First-principles data

When the Pt<sub>3</sub>Hg(111) surface in Pm-3m (11.6 Å thick film) is calculated with DFT-PBEsol, the near-Fermi-level density of states (DOS, window half-width ≈ 0.2 eV) is 1.013 states/eV per atom.

We ran revPBE+D3 on the ordered GaP<sub>0.5</sub>As<sub>0.5</sub>(100) surface in Pmn2<sub>1</sub> (7.9 Å thick film) (remark: doubtful: it includes the strain energy of another functional's geometry) and found that its surface energy per unit area is 0.9 J/m².

When a 2D slab of Hf<sub>2</sub>SnS<sub>6</sub> in C2/m (1-layer slab) is calculated with r²SCAN+D3(BJ), the conduction-band effective mass is 0.47 m_e.

We ran DFT-PBE on the ordered Ge<sub>0.5</sub>Si<sub>0.5</sub>O<sub>2</sub>(100) surface in Cmmm (6.1 Å thick film) and found that its ionization potential (IP) is 8.2 eV.